Calculated properties

NiNbSi [F-43m, cubic]; LAK; mean density of states in a window of roughly ±0.2 eV centred on EF 0.872 states/eV per atom; average Fermi velocity 3.190 10⁵ m/s
TaRuIrCo [Pmmm], +1.2% uniaxial strain along [010]; vdW-DF-cx; mean density of states in a window of roughly ±0.2 eV centred on EF 0.880 states/eV per atom; average Fermi velocity 3.803 10⁵ m/s
NbCrSe4, nanosheet, +1.2% biaxial strain in its plane; GGA-PBEsol; mean density of states in a window of roughly ±0.2 eV centred on EF 0.444 states/eV per atom; spin polarization near EF 12.33 %; maximum atom-resolved spin moment 2.317 μ_B; E_strain 1.980 meV/atom; avg. in-plane σ2D (tension > 0) 0.903 N/m
CuSiP2 [I-42d, tetragonal]; GGA-PBE; mean density of states in a window of roughly ±0.2 eV centred on EF 0.564 states/eV per atom